WC gives ordered Ge0.5Si0.5O2 in I-4, tetragonal (-3% biaxial strain in the (001) plane) an energy relative to the unstrained cell of 2.691 meV/atom and a mean in-plane stress, positive in tension of -0.939 GPa.
MACE-MPA-0 (machine-learned potential) predicts that TlTe in I4/mcm (+1% biaxial strain in the (100) plane) has an energy relative to the unstrained cell of 0.748 meV/atom and a mean in-plane stress, positive in tension of 0.340 GPa.
MEAM (force field) predicts that Fe2Ni5 in C2/m, monoclinic (+4.5% biaxial strain in the (001) plane) has an energy relative to the unstrained cell of 33.84 meV/atom and a mean in-plane stress, positive in tension of 9.887 GPa.
PET-OMat-S (machine-learned potential) gives a nanosheet of MoS7TeW3 (+1.2% biaxial strain in its plane) an energy relative to the unstrained cell of 3.956 meV/atom and a mean in-plane stress, positive in tension of 1.724 N/m.
MACE-MPA-0 (machine-learned potential) predicts that HfO4V in Pmc21, orthorhombic (+1% uniaxial strain along [001]) has an energy relative to the unstrained cell of 0.327 meV/atom and a uniaxial stress, positive in tension of 0.563 GPa.
PET-OMat-S (machine-learned potential) predicts that As2Sc2Se2Zr in Pmmm, orthorhombic (+1.5% biaxial strain in the (010) plane) has an energy relative to the unstrained cell of 6.545 meV/atom and a mean in-plane stress, positive in tension of 2.935 GPa.
SevenNet-l3i5 (machine-learned potential) predicts that PtNi3GeSi3 in Pm (-3% uniaxial strain along [001]) has an energy relative to the unstrained cell of 3.278 meV/atom and a uniaxial stress, positive in tension of -2.606 GPa.
SevenNet-l3i5 (machine-learned potential) predicts that AlCuGa in Fmmm, orthorhombic (+1.5% biaxial strain in the (001) plane) (remark: doubtful: it relaxed to a cell whose proportions differ from the given one's by over 8%) has an energy relative to the unstrained cell of 2.184 meV/atom and a mean in-plane stress, positive in tension of 1.463 GPa.
PET-OMAD-S (machine-learned potential) gives GeIrPtSi in Pm, monoclinic (+3.6% biaxial strain in the (001) plane, other dimensions held) an energy relative to the unstrained cell of 48.86 meV/atom and a mean in-plane stress, positive in tension of 13.11 GPa.
MACE-MPA-0 (machine-learned potential) predicts that InO3Sc in P63/mmc, hexagonal (+1% biaxial strain in the (0001) plane, other dimensions held) has an energy relative to the unstrained cell of 2.980 meV/atom and a mean in-plane stress, positive in tension of 3.533 GPa.
PBEsol gives BCoFe in Cm, monoclinic (+1.6% uniaxial strain along [010], other dimensions held) (remark: doubtful) an energy relative to the unstrained cell of 2.651 meV/atom.
PET-OMAD-S (machine-learned potential) predicts that a sheet of InB2N3 (+3% uniaxial strain in its plane, at right angles to a shortest lattice vector, other dimensions held) has an energy relative to the unstrained cell of 18.80 meV/atom and a uniaxial stress, positive in tension of 5.641 N/m.
PBE+SOC predicts that cubic perovskite CdF3Rb (+0.75% shear strain between [001] and [110]) has an energy relative to the unstrained cell of 0.072 meV/atom and a shear stress of 0.163 GPa.
LDA gives TlSe-type In0.5Ga0.5Se in I4/mcm, tetragonal (-0.75% biaxial strain in the (110) plane) an energy relative to the unstrained cell of 0.682 meV/atom and a mean in-plane stress, positive in tension of -0.621 GPa.
PBE predicts that CsH6KO6Sn in R3, rhombohedral (+1% biaxial strain in the (0001) plane) has an energy relative to the unstrained cell of 0.027 meV/atom and a mean in-plane stress, positive in tension of 0.133 GPa.
PBEsol gives Cu2ZnGeSe4 in I-4 (-3% uniaxial strain along [110]) an energy relative to the unstrained cell of 5.088 meV/atom and a uniaxial stress, positive in tension of -2.502 GPa.
PET-MAD-S 1.6 (machine-learned potential) gives Ag9AuIn2 in Cmmm, orthorhombic (+1.12% shear strain between [001] and [010]) an energy relative to the unstrained cell of 0.270 meV/atom and a shear stress of 0.414 GPa.
PET-OMAD-S (machine-learned potential) predicts that O5TaV in Cm, monoclinic (+4.5% uniaxial strain along [100]) has an energy relative to the unstrained cell of 14.60 meV/atom and a uniaxial stress, positive in tension of 8.352 GPa.
BLYP predicts that a nanosheet of HfSe2 (-1% biaxial strain in its plane) has an energy relative to the unstrained cell of 2.748 meV/atom and a mean in-plane stress, positive in tension of -1.046 N/m.
PBE predicts that AsClMg2 in P3m1, trigonal (+1.2% biaxial strain in the (0001) plane) has an energy relative to the unstrained cell of 1.731 meV/atom and a mean in-plane stress, positive in tension of 1.151 GPa.
PBEsol gives Hg2PdZn in Pmm2, orthorhombic (+3% biaxial strain in the (001) plane, other dimensions held) (remark: doubtful) an energy relative to the unstrained cell of 19.20 meV/atom.
LDA predicts that Ga7N2P5 in R3m (+1% biaxial strain in the (0001) plane) has an energy relative to the unstrained cell of 2.229 meV/atom and a mean in-plane stress, positive in tension of 2.024 GPa.
rigid-ion Morse (force field) predicts that GeO6SnZn2 in R3, rhombohedral (+1.6% biaxial strain in the (0001) plane, other dimensions held) has an energy relative to the unstrained cell of 7.684 meV/atom and a mean in-plane stress, positive in tension of 7.270 GPa.
PBE predicts that Ba2CaO9Ti3 in P4/mmm, tetragonal (+1% biaxial strain in the (001) plane) has an energy relative to the unstrained cell of 2.429 meV/atom and a mean in-plane stress, positive in tension of 3.142 GPa.
PBEsol gives GeSn2Te3 in P-3m1, trigonal (+1.6% biaxial strain in the (10-10) plane, other dimensions held) an energy relative to the unstrained cell of 5.111 meV/atom and a mean in-plane stress, positive in tension of 1.825 GPa.
PET-MAD-S 1.6 (machine-learned potential) predicts that As3GaIn2 in Cc, monoclinic (+1.5% shear strain between [001] and [010]) has an energy relative to the unstrained cell of 0.665 meV/atom and a shear stress of 0.515 GPa.
MACE-MPA-0 (machine-learned potential) gives AlGaO3 in R32, rhombohedral (-1.2% biaxial strain in the (10-10) plane) an energy relative to the unstrained cell of 3.431 meV/atom and a mean in-plane stress, positive in tension of -5.009 GPa.
SevenNet-l3i5 (machine-learned potential) gives Ge7Si3 in R3m (+1% biaxial strain in the (11-20) plane, other dimensions held) an energy relative to the unstrained cell of 2.246 meV/atom and a mean in-plane stress, positive in tension of 1.549 GPa.
LDA gives Al4Ga4NP7 in Cm, monoclinic (+2.4% shear strain between [001] and [010]) an energy relative to the unstrained cell of 1.892 meV/atom and a shear stress of 1.359 GPa.
PBEsol gives Cu2InAlO4 in P-3m1 (+1.6% biaxial strain in the (0001) plane, other dimensions held) an energy relative to the unstrained cell of 4.542 meV/atom and a mean in-plane stress, positive in tension of 4.199 GPa.
MACE-MPA-0 (machine-learned potential) predicts that Al2BiLaO6 in R32, rhombohedral (+3% biaxial strain in the (0001) plane, other dimensions held) has an energy relative to the unstrained cell of 26.83 meV/atom and a mean in-plane stress, positive in tension of 12.00 GPa.
PET-MAD-S 1.6+D3(BJ) (machine-learned potential) gives AlGaN3Sc in Imm2, orthorhombic (+2% biaxial strain in the (001) plane, other dimensions held) an energy relative to the unstrained cell of 13.73 meV/atom and a mean in-plane stress, positive in tension of 10.93 GPa.